Simulation summary

When a defect pair of the O vacancy and Ga on the Zr site in baddeleyite (zirconium oxide) (charge -2, spin 1/2, on the O site with 3 Zr at a mean 2.09 Å, about C1 symmetry, nucleus: Zr with 7 O at 2.05 to 2.28 Å, 3.38 Å from the atom with the most spin) is calculated with DD-PBE0 on HSE06 geometries (remark: hardly checked against measurements for such a metal; the orbital term is left out, and may be large; the isotropic part lacks core polarization), the axial ⁹¹Zr hyperfine coupling b (A∥ = a + 2b) is -1.53 MHz.